Simulation summary

[DFT-r2SCAN] AcPt2Pb (No. 51): D(E_F) with spin-orbit interaction = 0.36 per eV per atom
[DFT-r2SCAN] Cu2Mn3TiS8 (No. 166): normalized volume derivative of the magnetic moment, (V/M)(dM/dV) = 0.74, B = 87.5 GPa
[r2SCAN+rVV10] C18H14N4OS (No. 4): Bader partial charge averaged over C sites = 0.24 e, Bader partial charge averaged over H sites = 0.08 e, Bader partial charge averaged over O sites = -1.22 e, Bader partial charge averaged over N sites = -1.09 e, Bader partial charge averaged over S sites = 0.10 e
[DFT-r2SCAN] U3Pt4 (No. 148): incompressibility = 122 GPa
[DFT-r2SCAN] Ca2Ag4Zn5 (No. 69): real part of the dielectric function at 633 nm = -12, imaginary part of the dielectric function at 633 nm = 14
[DFT-r2SCAN] Sc2ZnAl3 (No. 69): reflectivity at 450 nm = 43 %, reflectivity at 550 nm = 49 %, reflectivity at 633 nm = 53 %, reflectivity at 650 nm = 53 %
[DFT-HSE06] Pb(VO)2(PO4)2 (No. 14): calculated E_g^dir = 3.77 eV, calculated band gap with SOC = 3.70 eV
[DFT-r2SCAN] MnCoRuAl (F-43m): reflection dip wavelength λ_dip = 690 nm, dip reflectivity R_dip = 50 %
[r2SCAN+U] Sr5La3Mn4W4O24 (P1): first-neighbor distance r(W–O) = 1.90 Å, first-neighbor distance r(Mn–O) = 2.10 Å, first-neighbor distance r(La–O) = 2.39 Å, first-neighbor distance r(Sr–O) = 2.48 Å
[DFT-r2SCAN] Ag4AuSe2 (No. 9): D(E_F) with spin-orbit interaction = 0.34 per eV per atom
[DFT-r2SCAN] Mg3Rh7P4 (No. 12): stiffness coefficient c46 = 5.8 GPa
[DFT-r2SCAN] Sr5Sn2 (No. 72): N_4d(E_F) of Sr in states/(eV·Sr atom) = 0.11, N_5s(E_F) of Sn in states/(eV·Sn atom) = 0.007, N_5p(E_F) of Sn in states/(eV·Sn atom) = 0.074